At the GGA-PBEsol level, RbVBr3 in P63/mmc (+1.5% uniaxial strain along [1-100]) shows a magnetic moment of 0.60 μB/atom.
At the r²SCAN level, Hf$_{2}$Fe$_{7}$ in C2/m shows a volume of 13.6 Å³/atom.
According to HSE, beta-USi2 in P6/mmm (+2% biaxial strain in the (10-10) plane) has a density of states within about 0.2 eV of the Fermi level of 0.481 states/eV per atom, a spin polarisation near the Fermi level of 20.29 %, a largest spin moment on one atom of 1.927 μB, an energy relative to the unstrained cell of -59.19 meV/atom and a mean in-plane stress, positive in tension of 2.765 GPa.
According to GGA-PBEsol, CsTlRuBr6 in I-4m2 has a magnetic moment of 0.22 μB/atom.